C14H19CrNO2S2 (P-1) by r2SCAN + SOC => spin splitting of the valence band 0.00 meV, spin-splitting parameter α of the valence band 0.00 eV Å, conduction-band spin splitting 0.00 meV, conduction-band spin-splitting constant α 0.00 eV Å
ZrSe2Br2 (P-1) by r2SCAN+rVV10 => mean Bader charge on zirconium atoms 2.05 e, mean Bader charge on selenium atoms -0.41 e, mean Bader charge on bromine atoms -0.61 e
Zr4FeAu (P4/mcc) by r2SCAN => ΔH_f -0.2 eV per atom
LiTl2CuSe2 (Ibam) by r2SCAN+rVV10 => electron effective mass m* 0.27 m0
NiIrPt2 (Cmmm) by r2SCAN => product of resistivity and electron mean free path along the least favourable axis 7.39 ×10⁻¹⁶ Ω m², degree of spin polarization of the current 7 %
BaMoO3 (P4/mmm) by r2SCAN+U => average Bader volume of Ba 21.0 Å3, average Bader volume of Mo 10.3 Å3, average Bader volume of O 12.2 Å3
Eu2O2(CN2) (P-3m1) by r2SCAN => solar absorptance α_s (opaque) 87 %, luminous transmittance T_lum for a 10 nm thin film 93 %, hyperbolic bandwidth 0.00 eV, mean interband ε″ (800–2500 nm) 2.2
Ba2Pd4InGe (P-3m1) by r2SCAN => principal EFG component V_zz at the Ba site -14.8 ×10²¹ V/m², Ba quadrupolar asymmetry parameter η_Q 0.00, Ba quadrupolar coupling constant C_Q (absolute value) 84.6 MHz, highest pure quadrupole resonance frequency of barium 42.3 MHz, principal EFG component V_zz at the In site 16.5 ×10²¹ V/m², In quadrupolar asymmetry parameter η_Q 0.00
Ca2AcPaSe6 (R3) by r2SCAN+rVV10 => shortest Pa–Se distance 2.78 angstrom, shortest Ca–Se distance 2.87 angstrom, shortest Ac–Se distance 3.03 angstrom
Pt2RhS4 (Imma) by r2SCAN => plasma frequency 2.64 eV, r.m.s. Fermi speed 2.90 ×10⁵ m/s, ρ_0 × λ 22.1 ×10⁻¹⁶ Ω m², smallest principal plasma frequency 2.54 eV, highest plasma frequency ω_p in any direction 2.74 eV, ρ_0λ along the best axis 20.3 ×10⁻¹⁶ Ω m²
Cs2OsBr5Cl (I4mm) by r2SCAN+rVV10 => electron effective mass m* 16.00 m0
K2CaMnI6 (R-3) by r2SCAN+U+rVV10 shifted to the HSE06 gap => RI (long-wavelength limit) 1.92, electronic dielectric constant 3.70, real part of the complex refractive index at 589 nm 1.98, long-wavelength refractive-index anisotropy 0.005, 589 nm birefringence 0.004, ν_d 21
Sr2GeCl6 (P21/c) by r2SCAN+rVV10 => electron effective mass m* 1.90 m0
HfPd4Au2 (P1) by r2SCAN => product of resistivity and electron mean free path along the least favourable axis 28.2 ×10⁻¹⁶ Ω m²
SrVP (P4/nmm) by r2SCAN+rVV10 => shear modulus G 22.7 GPa, Young's modulus 57.2 GPa, Poisson ratio 0.26, theoretical density 3.95 g/cc, bulk modulus of elasticity 38.4 GPa, universal anisotropy factor A_U 2.1
La2PtAuGe4 (Amm2) by r2SCAN => interband part of Im ε(ω) at a photon energy of 0.5 eV 79, interband part of Im ε(ω) at a photon energy of 0.75 eV 56, interband part of Im ε(ω) at a photon energy of 1 eV 39, interband part of Im ε(ω) at a photon energy of 1.25 eV 26, interband part of Im ε(ω) at a photon energy of 1.5 eV 20, interband part of Im ε(ω) at a photon energy of 2 eV 17